With r2SCAN, we obtain for interstitial O in Ra3SiO5 [I4/mcm] a volume occupied by a single inserted O atom of 21.1 Å³ and a change in the cell's net magnetic moment due to a single oxygen interstitial of 2 μ_B.